Computed values

At the r2SCAN+rVV10 level, the reaction N-H* + SiMe2(OMe)2 → N-SiMe2(OMe)* + MeOH (first ligand exchange) on β-Si3N4(0001) with 6.0 NH2 and 6.0 NH per nm² (1.50 nm² cell) (remark: not checked against measurements) shows an energy change on reactant adsorption (adsorbed minus separated) of -0.58 eV, an overall reaction energy ΔE (isolated reactants → isolated products) of 0.11 eV, a reaction energy ΔEr before product desorption, referenced to the separated reactants of -0.35 eV and a desorption energy E_des of the gaseous product of 0.46 eV.

According to RPBE//r2SCAN+rVV10, the etch step Br2(g) → Br (on a further Br) + Br (on the site's neighbour Br and a further Br), with none of the surface's bonds parted (the first reaction of Br2 near the Ge-Ge back bond of (*Ge)3GeBr) on Ge(111):Br (1 Br per top Ge) (A_cell = 1.25 nm²) (remark: not checked against measurements) has an energy change on adsorption of the intact reactant (negative if bound) of 0.05 eV and an energy of the product state with respect to the non-interacting reactants of 2.06 eV.

According to rev-vdW-DF2//r2SCAN+rVV10, the reaction O-Cu(acac)* + H2O → O-Cu(OH)* + Hacac (co-reactant's ligand exchange; following O-H* + Cu(acac)2 → O-Cu(acac)* + Hacac; the grafted Cu is bonded to one O of the surface) on α-cristobalite SiO2(101) with 4.9 single silanols per nm² (1.63 nm² cell) (remark: not checked against measurements) has an energy of adsorption before reaction, with negative values for bound states of -0.73 eV, a reaction energy ΔE, separated reactants → separated products of 0.95 eV, an energy of the adsorbed products relative to the separated reactants, before desorption of 0.23 eV and an E_des of the gaseous product of 0.72 eV.

At the rev-vdW-DF2//r2SCAN+rVV10 level, the reaction SiCl4(g) → SiCl3* + Cl* (dissociative adsorption) at neighbouring atoms of two dimers in one row (bare Si and bare Si) on otherwise H-covered Si(001)-2×1 (2.36 nm² cell) (remark: not checked against measurements) shows an energy of adsorption before reaction, with negative values for bound states of -0.39 eV and an overall reaction energy, from the separated reactants to the product of -2.68 eV.

At the r2SCAN+rVV10 level, the reaction O-H* + ZnEt2 → O-ZnEt* + C2H6 (first ligand exchange) on hydroxylated α-Al2O3(0001) (5.1 terminal OH nm⁻², 5.1 bridging OH nm⁻²) (A_cell = 1.37 nm²) (remark: not checked against measurements) shows an energy change on reactant adsorption (adsorbed minus separated) of -0.77 eV, an overall reaction energy ΔE (isolated reactants → isolated products) of -1.87 eV, a ΔE_rxn (separated reactants → separated products, best site found) of -2.08 eV, a reaction energy ΔEr before product desorption, referenced to the separated reactants of -2.20 eV and a desorption energy E_des of the gaseous product of 0.32 eV.

At the RPBE//r2SCAN+rVV10 level, the reaction MoF6 → MoF5* + F* (dissociative adsorption) on bare m-HfO2(-111) (in-plane supercell area 1.31 nm²) (remark: not checked against measurements) shows an energy of adsorption before reaction, with negative values for bound states of -0.76 eV.

According to RPBE//r2SCAN+rVV10, the etch step (*Ge)2(*GeH)Si(OH) + HBr(g) → (*Ge)2SiBr(OH) + *GeH2 (HBr breaking the Si-Ge dimer bond) on Si0.5Ge0.5(100) surface with OH on the Si atom and H on the Ge atom of every dimer, on alternating sides of the dimer row (at the Si atom initially bonded to one O (1.66 Å) and three Ge (2.39, 2.39, 2.46 Å), 2.46 Å bond cleaved, 1.22 nm² surface cell) (remark: not checked against measurements; one random arrangement of the alloy) has an energy change on adsorption of the intact reactant (negative if bound) of -0.08 eV and an energy of the product state with respect to the non-interacting reactants of -0.28 eV.

At the rev-vdW-DF2//r2SCAN+rVV10 level, the reaction H2O → OH* + H* (dissociative adsorption) on bare GaAs(110) (1.35 nm² cell) (remark: not checked against measurements) shows an energy of adsorption before reaction, with negative values for bound states of -0.80 eV, an overall reaction energy, from the separated reactants to the product of 0.08 eV and a reaction energy at the most stable site found, from separated reactants to product of -0.35 eV.